DFT results

At the hybrid DFT (HSE06) level, Gd1 Hg1 Li1 Pb1 (F-43m, #216) shows a calculated bandgap energy of 0.00 eV.

At the hybrid DFT (HSE06) level, Cs2 Cu1 F12 Fe3 (P-1, #2) shows a calculated smallest valence-to-conduction band separation at the same k-point of 1.23 eV.

At the DFT (r2SCAN) level, Fe1 Ga2 Ta3 Zr3 (P-62m, #189) shows a shear modulus μ of 80.2 GPa, a modulus of elasticity in tension of 205 GPa, a negative ratio of transverse to axial strain of 0.28, a mass density of 10.3 g/cc, a B of 152 GPa and a universal anisotropy index A^U of 0.42.

According to r2SCAN shifted to the HSE06 gap, silver(I) arsenate (C2/c, #15) has a calculated offset of the absorption onset above the band gap of 0.73 eV, an E_onset (direct absorption, α = 10/μm) of 3.20 eV, an absorption coefficient at 589 nm from direct transitions of 1.3 per μm and a maximum theoretical PV efficiency for a 0.5-micrometer-thick absorber (direct absorption only) of 12.8 %.

According to r2SCAN + spin-orbit coupling, Na2 Nb1 S4 Tl1 (Fmm2, #42) has a valence-band spin splitting Δv of 0.00 meV, a k-linear spin-splitting coefficient of the valence band of 0.06 eV Å and a spin splitting ΔCB of 0.00 meV.

According to r2SCAN+rVV10, Ag2 I4 K1 Li1 (I222, #23) has an energy offset between the first and second valence bands of 1.13 eV.

At the DFT (r2SCAN) level, As2 Co1 Sc6 (P-62m, #189) shows an interband imaginary permittivity ε″ at 3 eV of 11 and an interband imaginary permittivity ε″ at 5 eV of 8.4.

According to r2SCAN+rVV10, UTe2Br2 (C2/m) has an average electron effective mass of 0.85 m_e.

According to DFT (r2SCAN), AuRu(SO4)2 (P-1) has a magnetic moment of 0.00 μB/atom.

At the DFT (r2SCAN) level, Pd3 Pt4 V1 (C2/m, #12) shows a Drude plasma energy ħΩ_p of 3.36 eV, a root-mean-square Fermi velocity of 2.80 ×10⁵ m/s, an electrical resistivity times electron MFP of 13.6 ×10⁻¹⁶ Ω m², a lowest free-carrier plasma energy of 3.08 eV, a plasma frequency along the direction where it is highest of 3.50 eV and a ρλ product along the best axis of 12.6 ×10⁻¹⁶ Ω m².

According to DFT (r2SCAN), Au2 Ba8 Ni1 Pd1 (P2/m, #10) has a Vzz(Ni) of -1.22 ×10²¹ V/m², a quadrupole asymmetry parameter for nickel of 0.01, a size of the Ni NMR quadrupolar coupling CQ of 4.77 MHz, a Ni NQR frequency ν_NQR (highest line) of 2.38 MHz, a Vzz(Pd) of -2.88 ×10²¹ V/m² and a quadrupole asymmetry parameter for palladium of 0.61.

According to DFT (r2SCAN), Cr2 Na2 S6 Sb1 (C2/m, #12) has a hole effective mass along b of 0.78 m_e and an a-axis hole effective mass of 1.4 m_e.

At the DFT (r2SCAN) level, Ti3Ta2Co2 (C2/m) shows a C11 of 274 GPa, a C12 of 114 GPa, a C13 of 123 GPa, a C22 of 250 GPa, a C23 of 106 GPa and a C33 of 262 GPa.

At the DFT (r2SCAN) level, Na1 O8 Pa2 W1 (Cmmm, #65) shows a volume per atom of 14.0 Å^3/atom.

According to r2SCAN+U, As2 Co1 O6 (P-31m, #162) has a per-atom electron population of the occupied O(2p) states of 5.0 and a VBM-referenced center of mass of the occupied O 2p partial DOS of -3.25 eV.

According to r2SCAN+U, CaVSi2O7 (C2) has a volume per atom of 11.2 Å^3/atom.

According to r2SCAN + spin-orbit coupling, (C6H12N10)Cl2 (P-1, #2) has a SOC-corrected r2SCAN band gap of 2.22 eV.

According to DFT (r2SCAN), SrRuGe3 (P63/mmc) has a R at λ = 450 nm of 57 %, a R at λ = 550 nm of 51 %, a R at λ = 633 nm of 52 % and a R at λ = 650 nm of 50 %.

At the DFT (r2SCAN) level, Ti4ZnPN2 (P-6m2) shows a N(EF) of 0.38 per eV per atom.

At the DFT (r2SCAN) level, Ca2Mg3Ag2 (C2/m) shows a volume-normalized absorption cross section of a small nanosphere in water (400–700 nm) of 25 μm²/μm³ and a volume-normalized absorption cross section of a small nanosphere in water (700–1350 nm) of 3.4 μm²/μm³.

At the DFT (r2SCAN) level, Ga1 Pt1 (P6_3/mmc, #194) shows a R at λ = 450 nm of 51 %, a R at λ = 550 nm of 52 %, a R at λ = 633 nm of 56 % and a R at λ = 650 nm of 55 %.

At the r2SCAN+rVV10 shifted to the HSE06 gap level, C16H16N2O10Zn (P1, #1) shows a long-wavelength index of refraction of 1.72, an optical dielectric constant of 2.95, a refractive index n (λ = 589 nm) of 1.75, a long-wavelength refractive-index anisotropy of 0.275, a birefringence at 589 nm of 0.305 and an Abbe number (νd) of 27.

At the DFT (r2SCAN) level, CaLa2ZrO6 (R3) shows a ΔHf of -3.63 eV atom⁻¹.

According to r2SCAN+rVV10 shifted to the HSE06 gap, La2 Np1 Rb3 S6 (C2/m, #12) has a long-wavelength index of refraction of 2.18, an optical dielectric constant of 4.73, a refractive index n (λ = 589 nm) of 2.41, a long-wavelength refractive-index anisotropy of 0.182, a birefringence at 589 nm of 0.396 and an E_onset (direct absorption, α = 1/μm) of 2.18 eV.